According to DFT-r2SCAN, Ru2Rh (space group P-6m2) has a density of states N(E) averaged over approximately E_F ± 0.2 eV of 0.918 states/eV per atom.
According to DFT-HSE06, tetragonal Al2 Hf1 Zn1 (space group I4/mmm) (constrained to the TaZnAl2 lattice) has a density of states N(E) averaged over approximately E_F ± 0.2 eV of 0.477 states/eV per atom and a mean Fermi speed of 6.201 10⁵ m/s.
At the WC level, monoclinic B3 C1 Hf2 Zr4 (space group C2) shows a density of states N(E) averaged over approximately E_F ± 0.2 eV of 0.617 states/eV per atom.
At the DFT-PBEsol level, monoclinic Ag1 B1 S2 (space group C2/m) shows a density of states N(E) averaged over approximately E_F ± 0.2 eV of 0.316 states/eV per atom, a polycrystalline shear modulus in the Voigt-Reuss-Hill approximation of 18.84 GPa, a Hill-averaged Young's modulus of 50.70 GPa, a Poisson's ratio ν_H in the Hill approximation of 0.345, a longitudinal acoustic velocity (polycrystalline average) of 4.268 km s⁻¹ and a S-wave velocity of the polycrystalline material of 2.074 km s⁻¹.
According to DFT-HSE06, TiMo2Pt2Al3 (space group P4mm) has a density of states N(E) averaged over approximately E_F ± 0.2 eV of 0.322 states/eV per atom.
According to DFT-r2SCAN, trigonal C1 Ga2 Hf4 N1 (space group P-3m1) (remark: doubtful: the average over energy may be far from the value at the Fermi level itself, and can even change the other way) has a density of states N(E) averaged over approximately E_F ± 0.2 eV of 0.325 states/eV per atom.
According to DFT-r2SCAN, Sc6Al2CN (space group Fm-3m) (+2.4% uniaxial strain along [111]) has a density of states N(E) averaged over approximately E_F ± 0.2 eV of 0.323 states/eV per atom, an E(ε) − E(0) of 6.608 meV/atom and an applied uniaxial stress (σ > 0 for tension) of 4.942 GPa.
At the DFT-r2SCAN level, rhombohedral ordered GaAs0.2Sb0.8 (space group R3m) shows a density of states N(E) averaged over approximately E_F ± 0.2 eV of 0.028 states/eV per atom.